Computed values

An O atom (neighbours Ga at 1.79 Å (which has 4 O), In at 2.04 Å (5 O), In at 2.27 Å (4 O); 3.27 Å from the defect) at an O vacancy (charge 0; the missing O was bonded to 2 In and 1 Ga; nearest metals In at 1.7 Å, In at 1.9 Å, Ga at 2.0 Å, In at 3.6 Å and In at 3.8 Å) in amorphous indium gallium oxide with an atomic In:Ga ratio of 2:1 was studied in LAK with a full core hole on r²SCAN geometries (remark: such values missed their lab check; a learned potential made the glass), where its O K-edge absorption onset shift relative to the same atom without the defect equals -0.47 eV and its O K-edge absorption centroid shift relative to the same atom without the defect equals 0.07 eV.
An O atom (of a hydroxyl; neighbours Ga at 1.86 Å (which has 4 O), Ga at 1.93 Å (4 O); H at 0.997 Å; 1.0 Å from the defect) at interstitial H (charge +1; as a hydroxyl; nearest metals Ga at 2.4 Å, Ga at 2.5 Å, Zn at 2.9 Å, Zn at 3.1 Å and Ga at 3.2 Å) in amorphous InGaZnO4 of low density (5.24 g/cm³) was studied in r²SCAN with half a core hole (remark: such values missed their lab check; a learned potential made the glass), where its O K-edge absorption onset shift relative to the same atom without the defect equals 1.73 eV and its O K-edge absorption centroid shift relative to the same atom without the defect equals 1.52 eV.